formula  symmetry  case  theory  remark  result
AmBi  R-3m  -  DFT (PBEsol)  doubtful  density of states within about 0.4 eV of the Fermi energy 2.253 states/eV per atom
Mg5Se4Te  I-4m2  (100) surface, 6.4 Å film  HSE12s  -  computed direct band gap 2.851 eV
PtCoO2 delafossite  -  Te-for-Pt substitution (Te_Pt), 1 out of 7  MS1  -  density of states within about 0.4 eV of the Fermi energy 0.292 states/eV per atom
Ti2Al5  C2/m  -  DFT (LDA)  -  computed bandgap 0.0 eV